1. reaction Ru(CH2CHCH2)2(cod)(g) + 39/2 O2(g) → Ru(s) + 14 CO2(g) + 11 H2O(g), cod: 1,5-cyclooctadiene: ωB97M(2) with measured sublimation enthalpies (remark: the same calculation in ωB97M-V missed its lab check) heat of reaction at 298 K (ΔH) -84.87 eV
2. reaction 2 MoOF4(g) + 3 H2(g) → Mo(s) + MoO2F2(g) + 6 HF(g): ωB97M-V with measured sublimation enthalpies (remark: this method missed its lab check) heat of reaction at 298 K (ΔH) 0.27 eV
3. reaction Ir(EtCp)(chd)(g) + 13 HCOOH(g) → Ir(s) + 26 CO(g) + 43/2 H2(g), chd: 1,3-cyclohexadiene: ωB97M-V with measured sublimation enthalpies (remark: this method missed its lab check) heat of reaction at 298 K (ΔH) 20.52 eV
4. reaction Rh(Me-amd)(CO)2(g) + 5/2 O3(g) → Rh(s) + CH3NC(CH3)NCH2(g) + 2 CO2(g) + 5/2 O2(g) + 1/2 H2O(g), Me-amd: N,N'-dimethylacetamidinate: CCSD(T) with measured sublimation enthalpies heat of reaction at 298 K (ΔH) -9.23 eV